* Lu2MoN2O2 (space group P-6m2), at 2.5 GPa: LAK D(E) averaged from about 0.2 eV below to about 0.2 eV above EF 0.150 states/eV per atom, largest atomic spin magnetic moment 1.216 μ_B